Calculated properties

crystal, symmetry, case, functional, remark, result
MgCuAl2, Cmcm, -, LDA, -, density of states within about 0.4 eV of the Fermi level 0.263 states/eV per atom
TaWS₄, "P6̄m2, no. 187", "neutral antisite Ta on the W sublattice (Ta_{W}), 24-atom cell", LDA, doubtful, density of states within about 0.4 eV of the Fermi level 0.445 states/eV per atom
PtPdSi2, Pmn21, -, r²SCAN, -, density of states within about 0.4 eV of the Fermi level 0.251 states/eV per atom
Ti4Nb3Al9, P4/mmm, "Mn substituting for Ti (site 2 of 3), 1 in 8", optB88-vdW, -, density of states within about 0.4 eV of the Fermi level 0.616 states/eV per atom; spin polarisation near the Fermi level -4.20 %; net spin moment of the cell 1.943 μB; largest spin moment on one atom 2.567 μB
Ge₂Si₃C₃Sn₂, "P3m1, no. 156", "Al at the Ge position (Al_{Ge}) (4-fold site), 25% Al", WC, -, density of states within about 0.4 eV of the Fermi level 0.116 states/eV per atom
PdNiGe, "P4/nmm, no. 129", "neutral antisite Ni on the Ge sublattice (Ni_{Ge}), 24-atom cell", PBEsol, -, density of states within about 0.4 eV of the Fermi level 0.466 states/eV per atom; spin polarisation near the Fermi level -31.76 %; net spin moment of the cell 1.579 μB; largest spin moment on one atom 0.785 μB
VCo₂Ni, "R3̄m, no. 166", -, PBEsol, -, density of states within about 0.4 eV of the Fermi level 0.861 states/eV per atom; spin polarisation near the Fermi level -14.23 %; largest spin moment on one atom 0.371 μB
CrTaS4, P-6m2, "neutral Cr vacancy, 24-atom cell", rev-vdW-DF2, "doubtful: the cell, or its vacuum, may be too small for this result", density of states within about 0.4 eV of the Fermi level 0.596 states/eV per atom; spin polarisation near the Fermi level 7.07 %; net spin moment of the cell 1.766 μB; largest spin moment on one atom 0.812 μB
Si₄GeC₃, "P4̄3m, no. 215", "neutral interstitial Ge (Geᵢ), 32-atom cell", PBEsol, -, density of states within about 0.4 eV of the Fermi level 0.105 states/eV per atom
ZrTi2N3, P-3m1, -, WC, -, density of states within about 0.4 eV of the Fermi level 0.383 states/eV per atom
ordered Sn₀.₁₂₅Si₀.₃₇₅Ge₀.₅, "P3m1, no. 156", "Sb at the Sn position (Sb_{Sn}), 1 in 4", GFN1-xTB (tight binding), -, density of states within about 0.4 eV of the Fermi level 0.164 states/eV per atom
Ba₃ZrRu₂O₉, "P6₃/mmc, no. 194", "neutral Ru vacancy (V_{Ru}), 30-atom cell", SCAN, -, density of states within about 0.4 eV of the Fermi level 0.528 states/eV per atom
Si4GeC2Sn, Cm, -, PBE, -, density of states within about 0.4 eV of the Fermi level 0.123 states/eV per atom; energy of mixing from Si4Ge3Sn and Si4C3Sn in the P3m1 structure 105.3 meV/atom
Sn₆C₅Ge, "P3m1, no. 156", "Ga at the Sn position (Ga_{Sn}) (site 3 of 6), 16.7% Ga", r2SCAN+rVV10, -, density of states within about 0.4 eV of the Fermi level 0.092 states/eV per atom
NiTi₂, "Fm3̄m, no. 225", "neutral antisite Ti on the Ni sublattice (Ti_{Ni}), 24-atom cell", RPBE, -, density of states within about 0.4 eV of the Fermi level 1.528 states/eV per atom
TiMoN₂, "P3m1, no. 156", -, PBE, -, density of states within about 0.4 eV of the Fermi level 0.491 states/eV per atom; spin polarisation near the Fermi level -3.77 %; largest spin moment on one atom 0.234 μB